First-principles data

ZrWN (No. 157) by MACE-MPA-0 (machine-learned potential) → G_VRH 65.20 GPa, Young's modulus E in the Hill approximation 174.8 GPa, C11 263.1 GPa, C12 149.4 GPa, C13 141.2 GPa, C33 253.8 GPa
Sc2Cu3Zn (No. 164) by PET-OMat-S (machine-learned potential) → G_VRH 23.95 GPa, Young's modulus E in the Hill approximation 66.18 GPa, C11 129.8 GPa, C12 85.28 GPa, C13 65.26 GPa, C33 146.9 GPa
PbCd2SSe2 (P3m1) by DFT (LDA) → G_VRH 32.90 GPa, Young's modulus E in the Hill approximation 85.81 GPa, C11 115.0 GPa, C12 50.49 GPa, C13 54.89 GPa, C33 106.7 GPa
ordered SnS0.2Se0.8 (No. 139) by hybrid DFT (HSE06) → G_VRH 30.86 GPa, Young's modulus E in the Hill approximation 77.58 GPa, C11 92.89 GPa, C12 54.98 GPa, C13 12.15 GPa, C33 134.6 GPa